Q: What does rigid-ion Morse (force field) give for ordered Sn0.25Ge0.25Si0.5O2 (#5) (remark: doubtful: the cell and its end members may not have kept one structure)?
A: The excess enthalpy over a mechanical mixture of F222 GeSiO4 and F222 SnSiO4 is 0.277 meV/atom.